Simulation summary

crystal & system & method & remark & result \\
\hline
a-Al$_{2}$O$_{3}$–crystalline W$_{3}$Ir interface, with 7 interfacial O atoms per nm² & - & r²SCAN & a learned potential made the glass & workfunction of the detached gate metal 5.375 eV; work per unit area to separate the interface without relaxation 1.705 J m⁻² \\
hexagonal Ti$_{2}$AlC (0001) contact on cubic SrN$_{2}$O$_{6}$ (111) & - & r2SCAN+rVV10 with HSE06 band edges & this method failed a lab check: a barrier's change between two metals on one substrate & electron barrier height 1.45 eV; hole barrier height 4.33 eV \\
trigonal Si$_{3}$N$_{4}$ (10$\bar{1}$0)/orthorhombic YCrO$_{3}$ (001) interface & - & r2SCAN+rVV10 with HSE06 band edges & - & valence band offset of Si$_{3}$N$_{4}$ with respect to YCrO$_{3}$ 1.14 eV; conduction band offset of Si$_{3}$N$_{4}$ with respect to YCrO$_{3}$ 2.85 eV \\
LaScO3/Y0.5Bi0.5InO3 on LaInO3(001) & - & a dielectric-dependent hybrid+SOC & this method failed a lab check: barrier for electrons & conduction band offset of Y$_{0.5}$Bi$_{0.5}$InO$_{3}$ with respect to LaScO$_{3}$ -1.364 eV \\
Fm-3m PbSe(100) on F-43m AlAs(110) & - & r2SCAN+rVV10 & - & ideal work of separation 0.63 J m⁻²; shortest nearest-neighbour distance across the interface 2.41 Å; interfacial dipole -0.67 eV \\
cubic HfC (100) contact on cubic ZnTe (110) & - & r2SCAN+rVV10 with HSE06 band edges & this method failed a lab check: a barrier's change between two metals on one substrate & electron barrier height 1.29 eV; hole barrier height 0.75 eV \\
rhombohedral La$_{2}$GeI$_{2}$ (0001) with a monoclinic HfSe$_{3}$ (001) overlayer & - & r2SCAN+rVV10 & - & ideal work of separation 0.24 J m⁻²; shortest nearest-neighbour distance across the interface 3.91 Å; interfacial dipole 0.02 eV \\
amorphous SiO$_{2}$/largely crystalline HfO$_{2}$ with a layer of P-Nd oxide containing 75% P and 25% Nd & - & r2SCAN with HSE06's opening & a learned potential made the glass; 4f levels left out & calculated band gap E$_{g}$ of the slab 4.815 eV \\
F-43m AlAs(110) on Pmmm KAuO2(010) & - & r2SCAN+rVV10 & - & ideal work of separation 0.24 J m⁻²; shortest nearest-neighbour distance across the interface 3.28 Å; interfacial dipole 1.20 eV \\
a-Al$_{2}$O$_{3}$–crystalline MoTiN$_{2}$ interface, with 4.5 interfacial O atoms per nm² & - & r2SCAN with HSE06 band edges & a learned potential made the glass; doubtful & hole barrier height 2.65 eV \\
ScSi(010)/Si(001) contact with B dopant atoms on interfacial Si sites & at a coverage of 1.69 × 10¹⁴ atoms cm⁻² & HSE06 & another sort of site lies lower; a nearly equal site gives another shift; the Fermi level reaches a band edge; a lone dopant may differ; an idealized interface; the same calculation in r2SCAN failed its lab check & electron barrier height 0.12 eV; p-type Schottky barrier height 1.03 eV \\
monoclinic CaTiSiO$_{5}$ (100) with a hexagonal TiSe (10$\bar{1}$0) overlayer & - & r2SCAN+rVV10 & - & shortest nearest-neighbour distance across the interface 1.94 Å; interfacial dipole 0.15 eV \\